crystal; space group; functional; remark; result
Cu₈Al; No. 12; PBEsol; -; "reflectance at 589 nm 74.35 %; real part of the complex refractive index at 589 nm 0.914; imaginary part of the refractive index at 589 nm 3.254; real part of the complex refractive index at 193 nm 1.125; imaginary part of the refractive index at 193 nm 1.779"
RhCo₆; No. 12; r2SCAN-L; doubtful: it includes the strain energy of another functional's geometry; enthalpy of formation 0.05 eV atom⁻¹